DFT results

* pristine W(100), one impact of a neutral 15 eV He atom, incident along the normal, on a line that passes 0.81 Å from W at the top and 1.67 Å from W 1.5 Å below the top, slab at 0 K: r²SCAN molecular dynamics (remark: not checked against measurements; one trajectory, not a mean) kinetic energy of the scattered He 14.12 eV, kinetic energy of reflected helium normalised to its impact energy (E/E_0) 94.1 %, angle between the outgoing direction of the reflected He and the surface normal 34 deg, scattering angle of reflected He relative to the incident direction 146 deg